Calculated properties

SiO2 (amorphous, OH surface density 4.1/nm²), etch step (*O)SiF3 + HCOOH(g) → *OH + SiF3(OCHO)(g) (HCOOH breaking the last Si-O back bond; once the site has reacted with 2 HF), Si site with initial Si-F bond lengths of 1.56, 1.57 and 1.57 Å and Si-O of 1.60 Å, cleavage of the 1.60 Å bond, 1.45 nm² surface cell / HSE06-D3(BJ)//r²SCAN+rVV10 (remark: r2SCAN+rVV10 missed its lab check on barriers; a higher saddle may lie on the way; one patch of a glass that a learned potential made; one site of one small amorphous model; the saddle covers only a later part of the step; the surface is metastable, as it has a lower form) / ΔE‡ relative to the adsorbed reactants: 0.96 eV / E(TS) − E(separated reactants): 0.39 eV
bare Si(100), with buckled dimers (p(2×2)), reaction GeCl4 → GeCl3* + Cl*, 1.18 nm² cell / r²SCAN+rVV10 (remark: this method missed its lab check on barriers; a lower path may exist; a lower, reacted state exists) / transition-state energy relative to the adsorbed state: 0.09 eV